Calculated properties

* BiSbSe3 in R3m: PBEsol+D3(BJ) formation energy from the elements -0.36 eV atom⁻¹
* AlInGaAs3 in Cc: DFT-PBEsol calculated bandgap 0.58 eV
* PtSb₂ in P3̄m1, (101̄0) surface plane, 6.9 Å film: DFT-PBE DOS within ~0.2 eV of E_F 0.671 states/eV per atom
* FeBr2, sheet: DFT-PBEsol DOS within ~0.4 eV of E_F 0.839 states/eV per atom, spin polarization near the Fermi level -99.01 %, maximum site-projected spin moment 3.368 Bohr magnetons
* PbSnSSe in R3m, (112̄0) surface plane, 4.2 Å film: hybrid DFT (HSE06) ionization energy 5.08 eV
* HfZrN₂ in P6̄m2, neutral Vac_Hf, under -1.2% of biaxial strain in the (0001) plane, 36-atom cell: DFT-PBEsol mean outward relaxation of the nearest neighbours around the defect 0.097 angstrom, largest displacement magnitude among host-lattice atoms 0.100 angstrom
* SnSi₄C₅ in P3m1, neutral Vac_C (site 3 of 5), 30-atom cell: PBE+D3 calculated largest gap near E_F 1.375 eV, calculated energy separation between the highest filled and lowest empty states 0.000 eV
* CuZnO₂ in P3m1, neutral Vac_O (site 1 of 6), 48-atom cell, from the pure elements: DFT-PBEsol energy of formation 1.67 eV